DFT results

Q: What does DFT-PBEsol give for a neutral Vac_Si center in hexagonal WSi2 (#180) (27-atom cell, Si-rich) (remark: doubtful: it includes the strain energy of another functional's geometry)?
A: The formation energy is 1.52 eV.

Q: What does PW91 give for a neutral Zr_Ta center in C2 Ta1 Zr1 (#123) (32-atom cell, from the pure elements) (remark: doubtful: it includes the strain energy of another functional's geometry)?
A: The formation energy is -0.71 eV.

Q: What does DFT (LDA) give for a neutral Vac_Zn center (site 1 of 2) in Cd1 Mg2 O4 Zn1 (#1) (32-atom cell, from the pure elements) (remark: doubtful: it includes the strain energy of another functional's geometry)?
A: The formation energy is 6.72 eV.

Task: estimate the PET-OMat-S (machine-learned potential) result for a neutral Vac_Hf center (site 2 of 3) in C1 Hf5 N4 (#166) (30-atom cell, from the pure elements).
Answer: formation energy 2.04 eV

Q: What does DFT-PBE give for a neutral Nb_V center in N3 Nb1 Ta1 V1 (#156) (24-atom cell, from the pure elements) (remark: doubtful: it includes the strain energy of another functional's geometry)?
A: The formation energy is 0.37 eV.

Q: What does MACE-MPA-0 (machine-learned potential) give for a neutral Ga_Sb center (site 2 of 2) in As1 Ga5 P2 Sb2 (#8) (30-atom cell, from the pure elements)?
A: The formation energy is 0.66 eV.

Q: What does SevenNet-l3i5 (machine-learned potential) give for a neutral Vac_O center in alpha-SnO (#129) (under +0.5% of biaxial strain in the (001) plane, 32-atom cell, O-rich) (remark: doubtful: it includes the strain energy of another functional's geometry)?
A: The formation energy is 3.60 eV.

Q: What does MACE-MPA-0 (machine-learned potential) give for a neutral Vac_Te center (next to 3 Ge and 3 Sc) in Ge2 Sc2 Te5 (#164) (36-atom cell, from the pure elements) (remark: doubtful: it includes the strain energy of another functional's geometry)?
A: The formation energy is 2.17 eV.

Task: estimate the SevenNet-l3i5 (machine-learned potential) result for a neutral Vac_Sn center (site 2 of 2) in C2 Si1 Sn1 (#156) (32-atom cell, from the pure elements).
Answer: formation energy 5.48 eV

Task: estimate the MACE-MPA-0 (machine-learned potential) result for a neutral Vac_Rb center in Lu1 Rb1 Se2 (#166) (28-atom cell, from the pure elements).
Answer: formation energy 1.88 eV

Q: What does DFT-PBEsol give for a neutral Vac_O center in Mg1 Ni1 O2 (#166) (28-atom cell, from the pure elements)?
A: The formation energy is 4.02 eV.

Task: estimate the PET-MAD-S 1.6 (machine-learned potential) result for a neutral Al-on-Ga antisite in GaAl5 (C2/m) (36-atom cell, Ga-rich).
Answer: formation energy -0.21 eV

Q: What does DFT-PBEsol give for a neutral Vac_Si center in La1 Pt2 Si1 (#166) (32-atom cell, from the pure elements)?
A: The formation energy is 2.66 eV.

Q: What does DFT-PBE give for a neutral La_Mo center in La1 Mo6 S8 (#148) (30-atom cell, from the pure elements)?
A: The formation energy is 0.23 eV.

Q: What does DFT-PBEsol give for a neutral Ga_In center (site 1 of 3) in Al1 Ga2 In3 N6 (#8) (36-atom cell, from the pure elements)?
A: The formation energy is -1.37 eV.

Q: What does PET-OMat-S (machine-learned potential) give for a neutral Vac_In center in Al1 In1 N4 Sc2 (#25) (32-atom cell, from the pure elements)?
A: The formation energy is 4.08 eV.

Q: What does PET-OMAD-S (machine-learned potential) give for a neutral H_i center in Ga1 Mg14 Mo1 (#38) (32-atom cell, from the pure elements)?
A: The formation energy is -0.46 eV.

Task: estimate the PET-OMAD-S (machine-learned potential) result for a neutral Sb vacancy (site 1 of 2) in SnGeSb2Te5 (Cm) (36-atom cell, from the pure elements).
Answer: formation energy 0.73 eV

Task: estimate the DFT-PBEsol result for a neutral Vac_N center (site 2 of 2) in beta-Si3N4 (#176) (28-atom cell, Si-rich).
Answer: formation energy 3.64 eV

Q: What does DFT-PBEsol give for a neutral Vac_O center (site 2 of 3) in O6 Pb2 Sn1 Ti1 (#107) (30-atom cell, from the pure elements)?
A: The formation energy is 3.10 eV.

Q: What does SevenNet-l3i5 (machine-learned potential) give for a neutral Vac_Si center (site 1 of 2) in Ge1 O8 Si3 (#12) (36-atom cell, from the pure elements)?
A: The formation energy is 14.02 eV.

Task: estimate the r²SCAN+D3(BJ) result for a neutral Vac_Se center (site 5 of 6) in Hf1 Se6 Sn1 Zr1 (#156) (36-atom cell, from the pure elements).
Answer: formation energy 3.79 eV

Q: What does SevenNet-l3i5 (machine-learned potential) give for a neutral O_i center in Sb4 Se3 Te3 (#1) (30-atom cell, from the pure elements)?
A: The formation energy is -0.97 eV.

Q: What does MACE-MPA-0 (machine-learned potential) give for a neutral Ga_In center (site 1 of 2) in Al3 Ga1 In2 N6 (#156) (36-atom cell, from the pure elements)?
A: The formation energy is -1.54 eV.